Computed values

| formula | symmetry | theory | calculated E_g [eV] |
|---|---|---|---|
| Mn2ZnAs2 | Cm | HSE06 hybrid DFT | 0.90 |